Computed values

According to r2SCAN with semicore states, an In atom (bonded to 4 O at 2.04 to 2.12 Å) in low-density amorphous InGaZnO4 (5.24 g/cm³) (quenched structure 1, no defects) (remark: such values missed their lab check, which had only other elements; a learned potential made the glass) has a quadrupole coupling C_Q of ¹¹⁵In of -236 MHz.